Crystal; Symmetry; Case; Theory; Result
HgInTeI; P3m1; (0001) plane strained biaxially by +1.6%, remaining dimensions unchanged; DD-RSH-CAM; calculated Eg (direct) 1.504 eV
Cu2ZnSnS2Se2; C2; -; r²SCAN; calculated Eg (direct) 0.150 eV
SbGaO3; Pnma; -; sX-LDA; "calculated Eg (direct) 3.172 eV; median energy of optical excitations 7.195 eV"
Ga3AlPAs3; Pmm2; uniaxial strain ∥ [100]: -1.5%; r²SCANh; calculated Eg (direct) 1.937 eV
SbOBr; P4/nmm; +4.5% biaxial strain in the (001) plane, other dimensions held; rev-vdW-DF2; calculated Eg (direct) 1.468 eV
C6H4BCl3N2Se; C2/m; pressure: 6 GPa; HSE06+D3(BJ); "calculated Eg (direct) 2.003 eV; harmonic mean of the directional hole effective masses 1.249 mₑ"
Ba4YSbO8; Cmmm; -; HSE06; calculated Eg (direct) 4.922 eV
C6H16Cu2N2O12; P-1; pressure: 1 GPa; rev-vdW-DF2; calculated Eg (direct) 0.442 eV